Computed values

With PET-OMAD-S (machine-learned potential), we obtain for a Sb-on-Ge substitution (SbGe) in PtPdGeSi [P2_1/m, no. 11] (1 of 8 replaced) a ΔE_sub of 0.67 eV. Calculations on In2B2As3P [Fmm2] with PBEsol+D3 yield a D(E) averaged from about 0.4 eV below to about 0.4 eV above E_F of 0.098 states/eV per atom.